Computed values

[r²SCAN] Zr2InGa2 [P4/mbm]: mean Bader basin volume (Zr) = 16.4 Å³, mean Bader basin volume (In) = 23.1 Å³, mean Bader basin volume (Ga) = 20.4 Å³
[r²SCAN] Ba2AuIn3Ga4 [P-4m2]: interband ε2 (3 eV) = 15, interband ε2 (5 eV) = 5.1
[r2SCAN+rVV10] La4CoCl5 [C2/m]: shear modulus = 17.5 GPa, Young's modulus = 44.4 GPa, Poisson ratio = 0.27, density = 5.11 g/cm³, hydrostatic bulk modulus = 25.4 GPa, universal anisotropy index = 2.5
[r2SCAN+U+rVV10 shifted to the HSE06 gap] Tl2HgVCl6 [I4/m]: refractive index at 589 nm (across c) = 2.42, refractive index at 589 nm (along c) = 2.09
[r²SCAN] YPd2Ga [R-3m]: field gradient Vzz (Y) = -6.30 ×10²¹ V/m², field gradient's asymmetry (Y) = 0.00, field gradient Vzz (Pd) = 9.20 ×10²¹ V/m², field gradient's asymmetry (Pd) = 0.00, quadrupole coupling size (Pd) = 147 MHz, highest NQR line (Pd) = 44.0 MHz
[r²SCAN] LaRuGa2 [Pnma]: permittivity at 633 nm (ε1) = 8.7, permittivity at 633 nm (ε2) = 23
[r2SCAN+rVV10] Ba3AsP [P21/c]: field gradient Vzz (As) = 5.26 ×10²¹ V/m², field gradient's asymmetry (As) = 0.54, quadrupole coupling size (As) = 39.5 MHz, highest NQR line (As) = 20.7 MHz, field gradient Vzz (P) = -1.07 ×10²¹ V/m², field gradient's asymmetry (P) = 0.43
[r²SCAN] Ca3Al2Ge3 [Cmcm]: sunlight absorbed by an opaque piece = 52 %, daylight through a 10 nm film = 21 %, width of hyperbolic range = 0.00 eV, mean interband ε2 from 800 to 2500 nm = 19
[r2SCAN shifted to the HSE06 gap] SrYCuSeS2 [Cmcm]: refractive index at 589 nm (along a) = 2.60, refractive index at 589 nm (along b) = 2.51, refractive index at 589 nm (along c) = 2.62
[r²SCAN] Sr2Pt3Zn4Ga [P-4m2]: density = 9.24 g/cm³
[r²SCAN] Ca3LaRh [C2/m]: calculated band gap = 0.0 eV
[r2SCAN+rVV10] C16H13NO3S2 [P21]: distance to the next valence band = 0.00 eV